DFT results

Within optPBE-vdW, Pd3Ni3GeSi5 (space group P4mm) is found to have an electronic DOS in a window of about ±0.4 eV centered on the Fermi energy of 0.312 states/eV per atom.